{"formula": "Al1 Pd1 Sc1 Zn1", "sg": "F4̄3m, no. 216", "case": "(110) surface, d_slab = 9.0 Å", "xc": "PBE", "surface energy [J/m²]": 1.20}
{"formula": "N3 Ta1 W2", "sg": "P6̄2c, no. 190", "case": "(101̄0) surface, d_slab = 8.7 Å", "xc": "PBE", "surface energy [J/m²]": 2.08}
{"formula": "ordered NiGe₀.₅Si₀.₅", "sg": "Pmn2₁, no. 31", "case": "(100) surface, d_slab = 5.0 Å", "xc": "MACE-MPA-0 (machine-learned potential)", "surface energy [J/m²]": 1.59}
{"formula": "Ag1 Cu2 Ni1", "sg": "P4mm, no. 99", "case": "(110) surface, d_slab = 3.8 Å", "xc": "EAM (force field)", "surface energy [J/m²]": 1.38}
{"formula": "half-Heusler HfNiSn", "sg": "F4̄3m, no. 216", "case": "(110) surface, d_slab = 6.5 Å", "xc": "PBE", "surface energy [J/m²]": 1.88}
{"formula": "LiCoAs", "sg": "P4/nmm", "case": "(001) surface, 6.1 Å film", "xc": "LDA", "remark": "doubtful: it includes the strain energy of another functional's geometry", "surface energy [J/m²]": 0.64}
{"formula": "wurtzite CdTe", "case": "(112̄0) surface, d_slab = 9.2 Å", "xc": "r2SCAN+D4", "remark": "doubtful: it includes the strain energy of another functional's geometry", "surface energy [J/m²]": 0.31}
{"formula": "C6 Ti5 V1", "sg": "C2/m, no. 12", "case": "(010) surface, d_slab = 13.6 Å", "xc": "PBEsol", "surface energy [J/m²]": 3.82}
{"formula": "Co5 Ru1", "sg": "P2/m, no. 10", "case": "(001) surface, d_slab = 12.4 Å", "xc": "PET-OMat-S (machine-learned potential)", "surface energy [J/m²]": 2.18}
{"formula": "Al1 As1 In2 Sb2", "sg": "P3m1, no. 156", "case": "(112̄0) surface, d_slab = 6.7 Å", "xc": "r2SCAN", "remark": "doubtful: it includes the strain energy of another functional's geometry", "surface energy [J/m²]": 0.47}
{"formula": "Al1 As1 Ga1 N1", "sg": "R3m, no. 160", "case": "(112̄0) surface, d_slab = 7.1 Å", "xc": "PET-OMat-S (machine-learned potential)", "surface energy [J/m²]": 0.10}
{"formula": "In1 P1", "case": "(110) surface, d_slab = 12.5 Å", "xc": "PBE+D3(BJ)", "remark": "doubtful: it includes the strain energy of another functional's geometry", "surface energy [J/m²]": 0.82, "measured": "surface energy 0.86 J/m² ((110) face, fracture surface energy)"}
{"formula": "P2 Si1 Zn1", "sg": "P3m1, no. 156", "case": "(112̄0) surface, d_slab = 5.6 Å", "xc": "PBE+D3(BJ)", "remark": "doubtful: it includes the strain energy of another functional's geometry", "surface energy [J/m²]": 0.86}
{"formula": "Pb3 Y1", "sg": "Pm3̄m, no. 221", "case": "(111) surface, d_slab = 11.3 Å", "xc": "PET-OMat-S (machine-learned potential)", "surface energy [J/m²]": 0.32}
{"formula": "zincblende InN", "case": "(110) surface, d_slab = 3.6 Å", "xc": "PET-OMAD-S (machine-learned potential)", "surface energy [J/m²]": 1.23}
{"formula": "ordered Ga₀.₈Al₀.₂As", "sg": "I4̄, no. 82", "case": "(100) surface, d_slab = 13.6 Å", "xc": "PBE", "surface energy [J/m²]": 0.88}
{"formula": "Ir1 Si1", "sg": "P2₁3, no. 198", "case": "(001) surface, d_slab = 9.5 Å", "xc": "PBEsol", "surface energy [J/m²]": 1.60}
{"formula": "Ni1 Si2 Zr1", "sg": "Pmn2₁, no. 31", "case": "(010) surface, d_slab = 11.4 Å", "xc": "LDA", "surface energy [J/m²]": 2.55}
{"formula": "Cu3Au-type Pt₃Zn", "case": "(111) surface, d_slab = 4.5 Å", "xc": "PW91", "remark": "doubtful: it includes the strain energy of another functional's geometry", "surface energy [J/m²]": 1.36}
{"formula": "Hf1 O4 V1", "sg": "Cmmm, no. 65", "case": "(100) surface, d_slab = 9.8 Å", "xc": "PET-OMat-S (machine-learned potential)", "surface energy [J/m²]": 1.02}
{"formula": "F1 P1 Pb1 Zn1", "sg": "P4/nmm, no. 129", "case": "(100) surface, d_slab = 7.9 Å", "xc": "PBEsol", "surface energy [J/m²]": 0.51}
{"formula": "Al1 Ga2 P3", "sg": "I4̄m2, no. 119", "case": "(100) surface, d_slab = 5.8 Å", "xc": "PBE", "remark": "doubtful: it includes the strain energy of another functional's geometry", "surface energy [J/m²]": 0.84}
{"formula": "Ga3PAs2", "sg": "Imm2", "case": "(100) surface, 5.9 Å film", "xc": "PET-OMat-S (machine-learned potential)", "surface energy [J/m²]": 0.64}
{"formula": "ordered PbS₀.₂Se₀.₈", "sg": "I4/mmm, no. 139", "case": "(110) surface, d_slab = 12.1 Å", "xc": "PBEsol", "remark": "doubtful", "surface energy [J/m²]": 0.18}